Simulation summary

Copper replacing silicon (Cu_Si) in 4H-carborundum (4H polytype, charge -1, spin 1, on the hexagonal site of Si, about C3v symmetry, nucleus: Cu with 4 C at 2.00 to 2.03 Å, part of the defect and with the most spin) was studied in DD-PBE0 on HSE06 geometries (remark: transition-metal guests' couplings missed their lab check; not fully relaxed; much of the isotropic part may be the PAW potential's error; the orbital term is left out, and may be large), where its isotropic ⁶³Cu hyperfine coupling a equals -122 MHz.
Within RPBE//rev-vdW-DF2, conversion of adsorbed cyclic CCHCHCHCH into adsorbed CHCHCHCCH on RuAl(100) with Al termination (remark: not checked against measurements) is found to have a reaction energy (each species adsorbed separately) of 0.94 eV.
the reaction AlCpCl* → Al(Cp)* + Cl* on Al-terminated Al3Ta(110) was studied in harmonic transition-state theory on optB88-vdW//rev-vdW-DF2 (remark: the same calculation in rev-vdW-DF2 missed its lab check on barriers), where its log10 of the forward rate constant in s⁻¹ (200 °C) equals 9.1, its log10 of the forward rate constant in s⁻¹ (300 °C) equals 9.7, its log10 of the forward rate constant in s⁻¹ (400 °C) equals 10.1 and its log10 of the backward rate constant in s⁻¹ (300 °C, per site at unit coverages) equals 12.7.
the reaction Ru(CO)5(g) + 5/2 O2(g) → Ru(s) + 5 CO2(g) was studied in ωB97M-V with measured sublimation enthalpies (remark: this method missed its lab check), where its reaction enthalpy at 298 K equals -13.02 eV.
Mn on Ga's site at the intrinsic stacking fault on (111) in GaAs (F-43m) (charge -1, relative to its site in the bulk on the polar fault's lower-energy side) was studied in HSE06 on r²SCAN geometries (VASP) (remark: not checked against measurements; uncertain by about 0.005 eV from the potential step across the fault), where its site energy (0.4 Å from the fault's middle towards the cation face, in hexagonal stacking) equals -0.032 eV and its site energy (2.9 Å from the fault's middle towards the anion face, in hexagonal stacking) equals -0.024 eV.
A Ga atom (neighbours O at 1.83, 1.83, 1.84 and 1.87 Å; nearest metal Zn at 3.10 Å; 2.27 Å from the defect) at interstitial H (charge +1; as a hydroxyl; nearest metals Ga at 2.3 Å, Zn at 2.3 Å, Ga at 2.4 Å, Ga at 2.6 Å and Zn at 2.8 Å) in a-Ga-Zn-O (cation ratio Ga:Zn = 1:1) was studied in LAK ΔSCF on r²SCAN geometries (remark: not checked against measurements; a learned potential made the glass; without the cell's charged background, about 0.2 eV higher per unit of positive charge), where its core-level Ga 2p binding-energy shift (relative to its element's mean in the defect-free film) equals 0.53 eV.
Within DLPNO-CCSD(T)/CBS//B3LYP-D4 plus ωB97M-V/SMD solvation, the aqueous cleavage of the Ga-P bond of Ga(OH)2(H2O)-PH2 (a cluster model of GaP) by water (no further explicit waters, etchant at 1 mol/L, hydrolysis) (remark: this method missed its lab check; the change with temperature is unreliable; the metal has fewer neighbors than in many solids, so may react far more easily than its film; the metal may hold too few waters; ωB97M-V's barriers on metals are below measured ones) is found to have a log10 of the Eyring rate per bond in s⁻¹ (80 °C, in pure water) of -1.7 and a log10 of the Eyring rate per bond in s⁻¹ (160 °C, in pure water) of 0.1.
The band of the skeletal bend at Mo bonded to five C and N (mixed with the skeletal bend at C bonded to Mo and O; 2 modes per cell) at the reacting site after the step Mo(CO)6 → Mo(CO)5* + CO on (0001) surface of β-Si3N4 bearing 6.0 NH2 and 6.0 NH per square nanometer (1.5 nm² cell) was studied in r²SCAN+rVV10 (remark: such values missed their lab check in r2SCAN+rVV10; the product may have lower forms), where its harmonic wavenumber (intensity-weighted mean) equals 645 cm-1 and its harmonic wavenumber with D in place of H equals 646 cm-1.
gaseous PhOMe (name: anisole) was studied in B2GP-PLYP-D3(BJ)//ωB97X-D3(BJ) (remark: not checked against measurements; the ion is at best metastable), where its adiabatic electron affinity (the anion is in loosely held pieces) equals -0.32 eV.
The band of the N-C stretch of CH3 bonded to N (mixed with the C-C stretch of CH3 bonded to C; the 2nd highest in wavenumber of 3 such; one mode per cell) at the reacting site after the step N-H* + Hf(NEtMe)4 → N-Hf(NEtMe)3* + HNEtMe on AlN(10-10) slab with a single H adsorbed on every top-layer N and a single NH2 on every top-layer Al (0.9 nm² cell) was studied in GGA-PBEsol (remark: not checked against measurements; the product may have lower forms; rough, from few k-points), where its infrared intensity (per cell, summed over both in-plane directions) equals 11 km/mol.
wurtzite GaN with Be on 8.33% of the cation sites and O on 8.33% of the anion sites (stress-free, one quasi-random Ga44Be4N44O4 cell, lowest unconstrained path found for polarization reversal in 48 formula units) was studied in LDA (remark: not checked against measurements), where its switching barrier equals 114.4 meV per formula unit.
the addition reaction OsO4 + SiH4 → OsH(O)3(SiH3O) in the gas phase was studied in PW6B95-D3(BJ)//ωB97X-D3(BJ) (remark: not checked against measurements; a species has a lower, rearranged form), where its reaction enthalpy at 298 K equals -10.2 kJ/mol.